First-principles data

DFT (LDA) predicts that hexagonal WMoTe$_{4}$ (tungsten molybdenum telluride) (P-6m2) (-1.5% biaxial strain in the (0001) plane) has a strain energy of 6.339 meV atom⁻¹ and a direction-averaged in-plane stress σ$_{ip}$ (positive for tension) of -2.869 GPa. MACE-MPA-0 (machine-learned potential) gives a two-dimensional (2D) nanosheet of PbSnO$_{2}$ (lead tin oxide) (+1.5% uniaxial strain along a shortest lattice vector) a strain energy of 0.028 meV atom⁻¹ and a 2D uniaxial stress σ (positive in tension) of 0.016 N/m. EAM (force field) predicts that MgPd6Au (P4/mmm) (+1.5% biaxial strain in the (110) plane) has a strain energy of 4.221 meV atom⁻¹ and a direction-averaged in-plane stress σ$_{ip}$ (positive for tension) of 2.861 GPa. PET-OMat-S (machine-learned potential) predicts that orthorhombic Ti$_{3}$TaAl$_{8}$ intermetallic (Imm2) (-2% biaxial strain in the (010) plane) has a strain energy of 8.431 meV atom⁻¹ and a direction-averaged in-plane stress σ$_{ip}$ (positive for tension) of -4.335 GPa. PBE+D3(BJ) gives 2H-tungsten diselenide (-2.4% biaxial strain in the (0001) plane) a strain energy of 17.59 meV atom⁻¹ and a direction-averaged in-plane stress σ$_{ip}$ (positive for tension) of -6.170 GPa. CHGNet 0.3.0 (machine-learned potential) predicts that FeNiO2 (C2/m) (-0.75% uniaxial strain along [010]) (remark: doubtful: it relaxed to a cell whose proportions differ from the given one's by over 8%) has a strain energy of 0.206 meV atom⁻¹ and a uniaxial stress σ (positive in tension) of -0.766 GPa. SevenNet-l3i5 (machine-learned potential) gives cubic CsTlCl$_{3}$ (cesium thallium trichloride) (Fm-3m) (-1% biaxial strain in the (001) plane) a strain energy of 0.917 meV atom⁻¹ and a direction-averaged in-plane stress σ$_{ip}$ (positive for tension) of -0.414 GPa. DFT (r2SCAN) predicts that orthorhombic SnSi$_{3}$C$_{4}$ (Amm2) (+4.5% uniaxial strain along [001]) has a strain energy of 20.75 meV atom⁻¹ and a uniaxial stress σ (positive in tension) of 13.11 GPa. PET-MAD-S 1.6 (machine-learned potential) gives monoclinic GaAlN$_{2}$ (gallium aluminum nitride) (Pm) (-1.2% biaxial strain in the (010) plane) a strain energy of 3.912 meV atom⁻¹ and a direction-averaged in-plane stress σ$_{ip}$ (positive for tension) of -4.829 GPa. AM05 predicts that wurtzite aluminum nitride (+1.5% shear strain between [0001] and [1-100]) has a strain energy of 0.829 meV atom⁻¹ and a shearing stress of 1.693 GPa. PET-OMAD-S (machine-learned potential) predicts that w-BN (P63mc) (-2.4% uniaxial strain along [11-20], other dimensions held) has a strain energy of 9.561 meV atom⁻¹ and a uniaxial stress σ (positive in tension) of -22.23 GPa. DFT (r2SCAN) gives monoclinic Ag$_{4}$CuInSn$_{2}$ intermetallic (Pm) (-3% biaxial strain in the (010) plane) (remark: doubtful) a strain energy of 9.819 meV atom⁻¹. PET-OMat-S (machine-learned potential) gives epsilon-tantalum nitride (P-62m) (+3% biaxial strain in the (0001) plane, other dimensions held) a strain energy of 44.97 meV atom⁻¹ and a direction-averaged in-plane stress σ$_{ip}$ (positive for tension) of 19.75 GPa. DFT-PBEsol predicts that Ba3P6N8O6 (P-3) (+3% shear strain between [1-100] and [11-20]) has a strain energy of 2.744 meV atom⁻¹ and a shearing stress of 2.261 GPa. PET-OMAD-S (machine-learned potential) predicts that WMo5N6 (C2/m) (+1.12% shear strain between [100] and [001]) has a strain energy of 1.176 meV atom⁻¹ and a shearing stress of 3.320 GPa. PET-MAD-S 1.6+D3(BJ) (machine-learned potential) gives orthorhombic In$_{4}$GaAs$_{5}$ (indium gallium arsenide) (Imm2) (+1.5% shear strain between [010] and [100]) a strain energy of 0.342 meV atom⁻¹ and a shearing stress of 0.262 GPa.